Computed values

At the MS0 level, As substituting for Se (site 1 of 3) in ZrSn4S7Se3 (P3m1) (1 in 9) (remark: doubtful: it includes the strain energy of another functional's geometry) shows a substitution energy E_sub of 1.74 eV.
At the PET-OMat-S (machine-learned potential) level, Ag substituting for Mg (Ag_Mg) in MgTi3C (Pm-3m) (1 in every 7 substituted) shows a substitution energy E_sub of -0.22 eV.
At the PET-OMat-S (machine-learned potential) level, C substituting for Se (C_Se) in rock-salt ScSe (Fm-3m) (1 in every 16 substituted) shows a substitution energy E_sub of 0.83 eV.
According to MACE-MPA-0 (machine-learned potential), Zn substituting for Cd (Zn_Cd) (site 4 of 4) in Cd4HgSeTe4 (P1) (1 in every 12 substituted) has a substitution energy E_sub of 0.00 eV.
At the DFT (PBEsol) level, Mo substituting for vanadium (Mo_V) in Ti2VCN2 (I4/mmm) (1 in every 5 substituted) shows a substitution energy E_sub of 1.19 eV.
At the PET-OMat-S (machine-learned potential) level, Al substituting for In (Al_In) (site 1 of 3) in Ag2In (P-6m2) (1 in every 16 substituted) shows a substitution energy E_sub of -0.06 eV.
According to rVV10, Ge substituting for Sn (Ge_Sn) in HfSnPtS6 (P3m1) (1 in every 4 substituted) has a substitution energy E_sub of 0.66 eV.
At the hybrid DFT (HSE06) level, In substituting for Ge (In_Ge) (site 1 of 3) in La2Cu3GaGe4 (P-4m2) (1 in every 16 substituted) shows a substitution energy E_sub of 0.29 eV.
At the optPBE-vdW level, Ga substituting for Si (Ga_Si) (site 1 of 4) in Sn4Si4C3Ge5 (P1) (1 in every 8 substituted) (remark: doubtful: it includes the strain energy of another functional's geometry) shows a substitution energy E_sub of -0.44 eV.
According to DFT (PBEsol), Ge substituting for In (Ge_In) (next to 3 As, 2 In and 1 Sb) in In3AsSb2 (P1) (1 in every 18 substituted) has a substitution energy E_sub of 0.40 eV.
At the DFT (r2SCAN) level, Pd substituting for Cu (Pd_Cu) (site 1 of 2) in kesterite Cu2ZnGeS4 (I-4) (1 in every 8 substituted) shows a substitution energy E_sub of 1.20 eV.
At the DFT (PBEsol) level, Ge substituting for W in WP2 (Cmc21) (1 in 12) shows a substitution energy E_sub of 3.62 eV.
At the SOGGA11 level, Pd substituting for Au in CoAuSn6 (R-3) (1 in 4) (remark: doubtful: it includes the strain energy of another functional's geometry) shows a substitution energy E_sub of -0.37 eV.
At the r2SCAN+D3(BJ)-ATM+SOC level, As substituting for P (next to 4 In) in In4AlP4Sb (I-4m2) (1 in 12) (remark: doubtful: it includes the strain energy of another functional's geometry) shows a substitution energy E_sub of -0.02 eV.
At the DFT (r2SCAN) level, Sn substituting for Ge (Sn_Ge) in CdZnGeO4 (I2_12_12_1) (1 in every 4 substituted) (remark: doubtful) shows a substitution energy E_sub of 1.14 eV.
According to DFT (PBEsol), Ga substituting for Zn (Ga_Zn) in BaLaZn2Si2 (P-3m1) (1 in every 8 substituted) has a substitution energy E_sub of -0.39 eV.
According to DFT (r2SCAN), Te substituting for W (Te_W) in Ba3W2O9 (R-3c) (1 in every 4 substituted) (remark: doubtful) has a substitution energy E_sub of 5.24 eV.
According to DFT (r2SCAN), Ru substituting for Ir (next to 6 Hf, 4 Ir and 2 Mg) in MgHf5Ir6 (C2/m) (1 in 12) has a substitution energy E_sub of 0.30 eV.
At the DFT (r2SCAN) level, Si substituting for Sb in CsKAgSb (P21/m) (1 in 8) shows a substitution energy E_sub of 2.27 eV.
According to HSE06+D3(BJ), La substituting for Y (La_Y) (9-fold site) in Y2I3 (C2/m) (1 in every 12 substituted) has a substitution energy E_sub of -0.01 eV.
According to DFT (r2SCAN), As substituting for S (As_S) (site 3 of 4) in Cd6ZnS4Se3 (R3m) (1 in every 12 substituted) has a substitution energy E_sub of 2.52 eV.
According to r2SCAN+SOC, In substituting for Sn (In_Sn) in LaIrSn (P31m) (1 in every 9 substituted) (remark: doubtful: it includes the strain energy of another functional's geometry) has a substitution energy E_sub of 0.36 eV.
According to rVV10, Hg substituting for In (4-fold site) in In3AlSe6 (Cm) (1 in 12) has a substitution energy E_sub of 1.64 eV.
According to DFT-LDA, Ga substituting for Ge (Ga_Ge) (site 2 of 5) in Sn6Ge5Si (P3m1) (1 in every 15 substituted) (remark: doubtful: it includes the strain energy of another functional's geometry) has a substitution energy E_sub of -0.40 eV.